Simulation summary

| formula | symmetry | system | method | remark | result |
|---|---|---|---|---|---|
| Ge- and Ce-codoped o-Hf0.5Zr0.5O2 (Pca2₁), Ge at 3.12% and Ce at 3.12% of the cation sublattice | - | stress-free, one quasi-random Hf15Zr15GeCeO64 cell | r²SCAN+rVV10 | - | effective coordination number of Ge 5.7; mean bond length of Ge 1.938 Å; effective coordination number of Hf 6.7; mean bond length of Hf 2.130 Å; effective coordination number of Zr 6.6; mean bond length of Zr 2.143 Å |
| amorphous Y2Si2O7 | - | one Kr atom | r²SCAN+rVV10 | not checked against measurements; a learned potential made the glass | solution energy at the lowest site (from the free gas, negative if bound, median over 5 cells) 0.83 eV; solution energy at the lowest site with zero-point energy (from the free gas, negative if bound, median over 5 cells) 0.86 eV |
| elementary step AlH(CH3)2* → AlH(CH3)* + CH3* on IrAl(110) (Al/Ir termination) precovered with 2.9 PF3 per nm² | - | 1.02 nm² cell | harmonic transition-state theory on optB88-vdW//rev-vdW-DF2 | the same calculation in rev-vdW-DF2 missed its lab check on clean surfaces' barriers; the layer rearranges into a higher form than its reference, and a lower one may exist | log10 of the reaction probability per collision from the gas (300 °C, if the layer doesn't block it) 0.0 |
| indium zinc oxide (amorphous, 1 In per 2 Zn) | - | Zn atom (with a share of the trapped electrons; neighbours O at 1.99, 2.03 and 2.13 Å; nearest metal Zn at 2.67 Å; 1.44 Å from the defect) at an O vacancy (charge 0; the missing O was bonded to 4 Zn; nearest metals Zn at 1.4 Å, Zn at 1.6 Å, Zn at 1.7 Å, Zn at 2.3 Å and Zn at 3.1 Å) | r2SCAN meta-GGA | such values missed their lab check; a learned potential made the glass; the sign means little, as η is near 1 | quadrupole coupling C_Q of ⁶⁷Zn 10.5 MHz; field-gradient asymmetry η 0.87 |
| w-AlN | - | point defect Co_Al, charge 0, spin 2, about Cs symmetry, nucleus: Al with 4 N at 1.89 to 1.90 Å, 3.11 Å from the atom with the most spin, mean of 2 alike | DD-PBE0 on HSE06 geometries | the isotropic part lacks core polarization | isotropic ²⁷Al hyperfine coupling a 3.69 MHz; axial ²⁷Al hyperfine coupling b (A∥ = a + 2b) 0.77 MHz |
| F-43m AlAs with [Te_As] = 1.4×10²¹ cm⁻³ (6.25% of As sites) | - | periodic array of neutral dopants, at the undoped r2SCAN lattice | r2SCAN meta-GGA | not checked against measurements | change from spin-orbit coupling in the Fermi level's depth in the band (undoped host with as many electrons in rigid bands) 0.000 eV |
| MoOBr4 adsorbed on Si-terminated Mo5Si3(110) | - | - | optB88-vdW//rev-vdW-DF2 | the same calculation in rev-vdW-DF2 missed its lab check on binding energies | harmonic free energy of adsorption at 10 Pa (200 °C) -2.29 eV; harmonic free energy of adsorption at 10 Pa (300 °C) -1.99 eV; harmonic free energy of adsorption at 10 Pa (400 °C) -1.70 eV |
| the reaction CH3OH* → CH2OH* + H* on Mo(321) precovered with 2.4 (Cp) per nm² | - | 1.67 nm² cell | optB88-vdW//rev-vdW-DF2 | the same calculation in rev-vdW-DF2 missed its lab check on clean surfaces' barriers; the layer has a lower arrangement that the search missed; the clean surface's cell may differ in width | energy of the transition state less that on the clean surface, both relative to the gas 0.51 eV |
| Ru | P6₃/mmc | Cu on one Ru site paired with Cl displaced from the center of a second, vacant Ru site, 3.68 Å pair in a 96-site cell, parent sites 4.27 Å apart, 3 host atoms common to both first shells, Cl–Ru coordination number 3 | r2SCAN meta-GGA | this method missed its lab check on indium's pairs in Cu and Ag; may include binding to the vacancy beside Cl | binding energy (positive if they attract) -0.051 eV |
| bixbyite In2O3 | Ia-3 | C_O–Sn_In complex, charge 0, spin 1/2, on the In site with 6 O at a mean 2.18 Å, about C1 symmetry, nucleus: O with 1 Sn at 2.16 Å and 3 In at 2.16 to 2.29 Å, 2.88 Å from the atom with the most spin | DD-PBE0 on HSE06 geometries | - | isotropic ¹⁷O hyperfine coupling a -27.0 MHz; axial ¹⁷O hyperfine coupling b (A∥ = a + 2b) -9.06 MHz; quadrupole coupling eQVzz/h of ¹⁷O 1.82 MHz; net spin on the atom (in its Voronoi cell) 0.052 electrons |
| isomerization of the cyclic adsorbate cyclo[CCH(O)CH2CH2CCHCHCH]* to ring-opened CHCHCCH(O)CH2CH2CCH* on Rh(100) | - | - | RPBE//rev-vdW-DF2 | not checked against measurements | reaction energy (each species adsorbed separately) -0.47 eV |
| wurtzite GaN | - | Ca_Ga–Mn_Ga complex, charge 0, spin 3/2, about Cs symmetry, nucleus: Ga with 4 N at 1.93 to 1.95 Å, 3.23 Å from the atom with the most spin, mean of 2 alike | r²SCAN on HSE06 geometries | - | net spin on the atom (in its Voronoi cell) 0.015 electrons |
| bare bixbyite Sc2O3(111) | - | reaction Sc(CF3COO)2* + CF3COOH(g) → Sc(CF3COO)3* + H* (on O) at a top Sc atom (originally bonded to 5 O), 1.67 nm² cell | RPBE//r²SCAN+rVV10 | not checked against measurements; a state may be metastable | reaction energy of the ligand's uptake -1.05 eV |
| alpha-Al2O3 | - | point defect Mo_Al, charge -1, spin 1, about C3 symmetry, nucleus: Mo with 6 O at 2.10 to 2.12 Å, part of the defect and with the most spin | PBEsol on HSE06 geometries | transition-metal guests' couplings missed their lab check; the orbital term is left out, and may be large | isotropic ⁹⁵Mo hyperfine coupling a 69.5 MHz; axial ⁹⁵Mo hyperfine coupling b (A∥ = a + 2b) 15.2 MHz |
| amorphous In-Zn oxide (In:Zn = 2:1) | - | In atom (bonded to 6 O; 3.93 Å from the defect) at an O vacancy holding two H (charge 0; as two H on metals; the missing O was bonded to 2 In and 2 Zn; nearest metals Zn at 2.1 Å, In at 2.3 Å, In at 2.5 Å, In at 3.0 Å and Zn at 3.3 Å) | HSE06 on r²SCAN geometries | such values missed their lab check, which had only other elements; a learned potential made the glass; includes a lasting rearrangement of the glass | quadrupole coupling C_Q of ¹¹⁵In 145 MHz |
| OsAl | Pm-3m | Ru impurity, rich limits set by the pure elements or spontaneous vacancies, ignoring other compounds | PBEsol on r²SCAN geometries | the same calculation in r2SCAN missed its lab check; this route is in doubt | equilibrium activation energy of diffusion by Os vacancies, from its most stable site (Os-rich) 4.34 eV; equilibrium activation energy of diffusion by Al vacancies, from its most stable site (Os-rich) 7.84 eV; equilibrium activation energy of diffusion by Os vacancies, from its most stable site (Al-rich) 3.63 eV; equilibrium activation energy of diffusion by Al vacancies, from its most stable site (Al-rich) 9.96 eV |
| hydroxylated monoclinic HfO2(001), with 7.6 bridging OH per nm², then modified (OH replaced by Cl: 1.9 per nm²) | - | recoil ejection of HfCl from the surface, kick along the outward normal to the group HfCl as a whole, which has 5 Hf-O bonds to the surface and whose Hf lies 2.25 Å below the highest atom, 1.06 nm² cell at 0 K, one trajectory after a recoil of 20.37 eV, the departing fragment being the kicked atoms with any ligands that hung on them, less any that have broken away | r²SCAN molecular dynamics | may be off, as the trajectory didn't conserve energy well | kinetic energy of the departing fragment along the normal (at 13.3 fs) 18.08 eV; kinetic energy of the departing fragment along the normal (at 25.3 fs) 14.99 eV; kinetic energy of the departing fragment along the normal (at 40.3 fs) 11.53 eV; kinetic energy of the departing fragment along the normal (at 56.8 fs) 8.87 eV; kinetic energy of the departing fragment along the normal (at 74.8 fs) 7.10 eV; kinetic energy of the departing fragment along the normal (at 95.8 fs) 5.70 eV |
| atomic I adsorbed on Ni/Si-terminated NiSi(111) precovered with 5.2 I per nm² | - | 1.16 nm² cell | RPBE//rev-vdW-DF2 | the same calculation in rev-vdW-DF2 missed its lab check on clean surfaces; the layer rearranges into a higher form than its reference, and a lower one may exist | adsorption energy (negative if bound) -0.97 eV; change in adsorption energy from the clean surface (positive if weaker) 1.36 eV |
| 2H-MoSe2 (P63/mmc) with P on 1% of the Se sites (3.2×10²⁰ cm⁻³) | - | bulk layered crystal, periodic array of neutral dopants, at the undoped r2SCAN+rVV10 lattice, no spin-orbit coupling | r²SCAN on r²SCAN+rVV10 geometries | the same calculation in HSE06 missed its lab check | optical effective mass (undoped host with as many holes in rigid bands) 0.960 m_e; unscreened plasma energy (undoped host with as many holes in rigid bands) 0.681 eV |
| periclase (MgO) | - | Na_Mg–Ti_Mg complex, charge +1, atom: Na with 6 O at 2.18 to 2.24 Å, part of the defect | r2SCAN meta-GGA | - | Bader charge of Na (ground state) 0.82 e |
| 2H-WS2 (P63/mmc) with Fe on 4.17% of the W sites (7.7×10²⁰ cm⁻³) | - | bulk layered crystal, periodic array of neutral dopants, at the undoped r2SCAN+rVV10 lattice, site symmetry -6m2, no spin-orbit coupling | r²SCAN on r²SCAN+rVV10 geometries | not checked against measurements | calculated band gap of the undoped host 1.149 eV |
| the first intermediate in the aqueous cleavage of the Si-O bond of Si(OH)3-OSi(CH3)3 (a cluster model of a silylated oxide or low-k film) by HF with H3O⁺ | - | 3 further explicit waters, etchant at 1 mol/L, its parts already together, associative path; at this point: adduct | ωB97M-V/SMD//B3LYP-D4 | - | Si-O Wiberg bond order (bond to the leaving group) 0.66; intrinsic atomic orbital charge on the central Si 1.93 e; intrinsic atomic orbital charge on the leaving O -0.98 e; Si-F Wiberg bond order (new bond) 0.53 |
| Ti2AlN | P63/mmc | point defect Pd_N | r2SCAN meta-GGA | - | Bader charge of Pd -2.19 e; magnetic moment of Pd 0 μB; relaxation volume 23.4 Å³; shortest Pd-Ti distance 2.23 Å; shortest Pd-Al distance 2.72 Å |
| aluminum vacancy near the Al2O3/Al0.25Ga0.75N(0001) interface | - | 3.4 Å into the Al0.25Ga0.75N from interface 1, the Ga face, (0001), of Al0.25Ga0.75N against Al2O3, at a site bonded to 4 N | HISS | one site in one model; shallow levels aren't counted; the defect moves or rebonds away from this site; a broken-symmetry spin state | stable charge with the Fermi level at the VBM of Al0.25Ga0.75N 4 e; stable charge with the Fermi level at the CBM of Al0.25Ga0.75N -3 e |
| Si(100)-(2×1), with one Cl on each dimer atom | - | etch step (*Si)2(*SiCl)SiCl + HCl(g) → (*Si)2SiCl2 + *SiHCl (HCl breaking the Si-Si dimer bond; doped with As; As in place of a subsurface Si, two bonds from the site), 1.18 nm² cell | r²SCAN+rVV10 | not checked against measurements; a state is metallic, and so sensitive to the k-mesh | adsorption energy before reaction (negative if bound) -0.16 eV |
| GeSe in the amorphous state | - | one He atom, at one cell's bottleneck, in a ring of 11 Ge and 8 Se atoms, centred 2.29 Å from the nearest atom of the undisturbed glass, closest contact He to Ge 2.53 Å, at the transition state | r²SCAN+rVV10 | a learned potential made the glass | Bader charge of He -0.06 e; largest displacement of an atom of the glass 0.26 Å; strain energy of the glass 0.15 eV |
| H elimination from adsorbed cyclo[CH2CH2CH2CH2CH2CH] to cyclo[CH2CH2CH2CH2CHCH]* and H* on the C54-TiSi2(131) surface terminated by both Si and Ti (axes a < b < c) | - | - | r²SCAN+rVV10//rev-vdW-DF2 | not checked against measurements | reaction energy (each species adsorbed separately) 0.41 eV |
| interstitial H atom near the interface of Al2SiO5 with GaN(0001) | - | 1.8 Å into the GaN from interface 1, the Ga face, (0001), of GaN against Al2SiO5, bonded to 1 N at charge +1, bonded to 1 Ga at charge -1, Fermi level at the VBM of GaN, against H2 molecules | r2SCAN meta-GGA | one site in one model; its depth differs with its charge; not checked against measurements | formation energy (charge -1) 3.51 eV |
| Zn2SnO4 (P4122) with Ta on 6.25% of the Zn sites (1.5×10²¹ cm⁻³) | - | periodic array of neutral dopants, site beside 6 O, at the undoped r2SCAN lattice, site symmetry 1, no spin-orbit coupling | LAK on r²SCAN geometries | not checked against measurements; its carriers are neither clearly free nor bound | mean energy of the minority-spin Ta d level in the conduction band (above the valence band edge) 5.36 eV; bottom of the minority-spin Ta d level in the conduction band (above the valence band edge) 4.95 eV; top of the minority-spin Ta d level in the conduction band (above the valence band edge) 5.90 eV; filling of the minority-spin Ta d level in the conduction band 0.0 %; share on Ta of the minority-spin Ta d level in the conduction band 48 % |
| MgZnSe2 | P-4m2 | interstitial As, an ordered alloy | DD-RSH-CAM | a lower state may be missing; the guest may have taken a host atom's site; this method missed its lab check | highest stable charge 3 e |
| gaseous Nb(iPr)Cl4 | - | name: tetrachloro(isopropyl)niobium | binary-encounter-Bethe (BEB) theory on G0W0 levels//ωB97X-D3(BJ) | not checked against measurements | electron-impact ionization rate coefficient (Maxwellian electrons, kT = 2 eV) 5.3e-16 m³/s; electron-impact ionization rate coefficient (Maxwellian electrons, kT = 3 eV) 5e-15 m³/s; electron-impact ionization rate coefficient (Maxwellian electrons, kT = 5 eV) 3.6e-14 m³/s; electron-impact ionization rate coefficient (Maxwellian electrons, kT = 10 eV) 1.9e-13 m³/s |
| gallium zinc oxide (amorphous, 2 Ga per 1 Zn) | - | O atom (bonded to 2 Ga and 1 Zn; 3.40 Å from the defect) at an O vacancy holding one H (charge +1; as H on metal; the missing O was bonded to 2 Ga and 1 Zn; nearest metals Ga at 1.7 Å, Zn at 1.8 Å, Ga at 3.0 Å, Zn at 3.3 Å and Ga at 3.5 Å) | HSE06 on r²SCAN geometries | such values missed their lab check; a learned potential made the glass | quadrupole coupling C_Q of ¹⁷O 5.82 MHz |